DFT results

With r2SCAN+D3(BJ)-ATM, we obtain for K5CuSb2 (R-3m) (+2.4% biaxial strain in the (0001) plane) (remark: doubtful) a harmonic average of the effective mass of holes over crystal directions of 1.123 m_e. Calculations on ClLu4O4P (C2/m, #12) with HSE06@PBE yield a computed lowest direct band-gap energy E_dir of 1.341 eV.